Calculated properties

(11-22)-oriented LiBaAs surface in P-6m2; r2SCAN+rVV10; surface formation energy 0.74 J m⁻²
ordered Cd0.75Zn0.25S in P-43m; r2SCAN+rVV10; calculated smallest valence-to-conduction band separation at the same k-point 1.72 eV
CdSiN2 in Pna21; DD-r2SCANH with spin-orbit coupling; calculated bandgap 3.33 eV
benitoite-type KCaP3O9; HSE06; calculated bandgap 7.04 eV
alpha-quartz SiO2, copper interstitial; r2SCAN, against HSE06's band edges; donor level below the CBM 1.72 eV; acceptor level position above Ev 6.06 eV; depth of the defect's deepest level from the nearer band edge 1.72 eV
LiNi4O5 in C2/m; r²SCAN; calculated bandgap 0.00 eV
Ag3InF6 in P21/c; DD-RSH-CAM with spin-orbit coupling; calculated lowest direct band-to-band transition energy minus band gap in DD-RSH-CAM 0.00 eV
HfIr2 in Cmmm; GGA-PBEsol; G-modulus 133 GPa; Young's modulus of elasticity 342 GPa
La2O2Te in I4/mmm; r²SCAN; electronic part of the relative permittivity at the r²SCAN level 6.21
Cu2HgSnTe4 in I-42m; r²SCAN; formation energy from the elements -0.19 eV per atom
(10-11)-oriented YRhSn surface in P-62m; r²SCAN; surface formation energy 1.32 J m⁻²
Ge3Se4 in C2/m, (10-1) surface; r2SCAN+rVV10; surface formation energy 0.32 J m⁻²
(101)-oriented Sm4Cu5P7 surface in I-42m; r2SCAN+rVV10; E_vac − EF 4.07 eV
Hf2Ta3Si4 in P41212; r²SCAN; D_calc 11.50 g/cm^3; formation energy with respect to competing phases -60 meV per atom; cohesion energy 6.94 eV per atom; total DOS at the Fermi energy 0.36 per eV per atom
Ti3TcZn2 in P4/mmm; r²SCAN (remark: the magnetic order is undecided); max. atomic moment 0.48 μB; μ_0M_s 0.00 T; abs((N_↑ − N_↓)/(N_↑ + N_↓)) at EF 0.00 %; energy of the lowest non-ferromagnetic order relative to the ferromagnetic state -4 meV per magnetic atom
(041)-oriented TaB surface in Cmcm; r2SCAN+rVV10; E_vac − EF 4.73 eV [measured: TaB (Cmcm): work function = 2.89 eV]
WTc2Ru5 in Amm2; r²SCAN; G-modulus 182 GPa; Young's modulus of elasticity 462 GPa
Mg2IrGa3 in P63/mmc; r²SCAN; formation energy from the elements -0.41 eV per atom
(112)-oriented SrAg2Au4 surface in I4/mmm; r²SCAN; E_vac − EF 3.85 eV
Nd3FeO6 in Cmc21; r²SCAN; min ω_opt(Γ) 73 cm-1
(10-12)-oriented Pr3Al4Si6 surface in P-3m1; r²SCAN; E_vac − EF 3.68 eV
Ti3B3N in Cmcm; r2SCAN+rVV10; G-modulus 196 GPa; Young's modulus of elasticity 467 GPa
Mg2Ge3O8 in P4332; r²SCAN; D_calc 4.67 g/cm^3; formation energy with respect to competing phases 47 meV per atom; cohesion energy 5.09 eV per atom
benitoite-type BaSi4O9, gap: G0W0, wavelength: 193, thickness: 500; r2SCAN with independent particles and G0W0's gap, at 193 nm; index of refraction at λ = 193 nm (if hν is below the direct bandgap) 1.69; double refraction at 193 nm (if that is longer than the direct-gap wavelength) 0.016